Simulation summary

CaAg (space group Cmcm, orthorhombic) by r²SCAN+SOC + Boltzmann transport (remark: the same calculation in r2SCAN missed its lab check) → EMFP at 295 K, ∥ a (ρλ product / phonon-limited resistivity) 11.5 nm, electron mean free path λ along b at 295 K, from the ρλ product and the phonon-limited resistivity 11.3 nm, c-axis electron mean free path at 295 K, ρλ/ρ$_{ph}$ 13.3 nm, current-weighted electron mean free path along the a axis at 295 K 13.5 nm, current-weighted electron mean free path along the b axis at 295 K 13.5 nm, current-weighted electron mean free path along the c axis at 295 K 14.6 nm